First-principles data

Calculations on a (1 0 0) slab of ZrCoCu$_2$ [I4/mmm] (5.4-Å-thick slab) with r²SCAN yield a calculated band gap of 0.00 eV.

Calculations on a (0 1 0) slab of Mg$_3$Zn$_3$S$_5$Se [Cm] (5.9-Å-thick slab) with mTASK yield an electron affinity of 1.60 eV.

With HISS, we obtain for a 2D sheet of BiAsSe$_3$ [R3m] (number of layers: 1) a calculated band gap of 1.48 eV.

Calculations on a (1 0 0) slab of MgPt$_5$Ag$_2$ [I4/mmm] (7.9-Å-thick slab) with vdW-DF3-opt1 yield a work function of 5.18 eV.

With r²SCAN, we obtain for Na$_2$AgPbCl$_6$ [R3] a density of states within about 0.4 eV of the Fermi level of 0.265 states/eV per atom.

With TM, we obtain for a sheet of HRhS2 [Pmn21] (1 layer) an ionization energy of 5.46 eV.

Calculations on Fe$_4$CoGa [P4/mmm] with r²SCAN yield a lattice constant a of 2.959 Å and a lattice constant c of 8.172 Å.

Calculations on RhPdBi$_4$ [P4/mmm] with HSE yield a bulk modulus of 88 GPa.